Calculated properties

## KBa3US6 (R-3c)
r2SCAN+rVV10 shifted to the HSE06 gap results
computed absorption edge offset above E_g: 0.49 eV
lowest photon energy with direct absorption coefficient α_dir ≥ 10 μm⁻¹: 3.49 eV
optical absorption coefficient for vertical transitions at a wavelength of 589 nm: 0.00 per μm
ideal solar conversion efficiency of a 0.5 micron thick PV cell without phonon-assisted absorption: 2.4 %

## Ce3Pd3Bi4 (I-43d)
r2SCAN+rVV10 results
Ce 5d partial density of states at the Fermi level per eV per Ce atom: 0.50
Ce 4f partial density of states at the Fermi level per eV per Ce atom: 1.31
Pd 4d partial density of states at the Fermi level per eV per Pd atom: 0.21
Bi 6s partial density of states at the Fermi level per eV per Bi atom: 0.017
Bi 6p partial density of states at the Fermi level per eV per Bi atom: 0.53